Calculated properties

compound & case & method & remark & result \\
\hline
pristine NiSi(010) in the Pnma setting with b as the smallest lattice parameter & surface Si atom (bonded to 4 Ni and Si, and to C of the adsorbate; 0.2 Å above the adsorbate-free surface's top heavy atom) beside reacted CH2F2 (split into CH2F (on Si) and F (on Si)), θ = 0.89 nm⁻² & PBEsol ΔSCF on r2SCAN+rVV10 geometries & its lab check passed, but had no case like this; the thin slab distorts; the surface is metastable, as it has a lower form; other products may be lower & Si 2p3/2 binding energy (referenced to the Fermi level, calibrated to one measured line) 99.37 eV; Si 2p3/2 CLS relative to the substrate component -0.40 eV \\
surface-bound Si(CH3)3(OC(CH3)(CHC(CH3)(O))) on Ni(111) & - & rev-vdW-DF2 & this method missed its lab check & ΔE_ads (negative for stable adsorption) -1.93 eV; formation energy relative to CH4(g), H2O(g), SiH4(g) and H2(g) 3.77 eV \\